First-principles data

SG4 predicts that Ge incorporated on the Sn sublattice (Ge(Sn)) in Sn₂V₅Ti (space group P-4m2, #115) (1 in 8) has a density of electronic states g(E) within roughly 0.4 eV on either side of the Fermi level of 1.370 states/eV per atom.